When a palladium dopant on an yttrium site (site 1 of 2) in cubic yttria (1 of 16 replaced) is calculated with DSH, the theoretical electronic gap between occupied and empty levels is 4.259 eV, the total spin moment m_s of the cell is 1 μ_B and the maximum site-projected spin moment is 0.671 μ_B.